When LaZn4 (space group I4/mmm) (in the LaAu4 lattice) is calculated with HSE06 hybrid DFT, the computed energy band gap is 0.0 eV.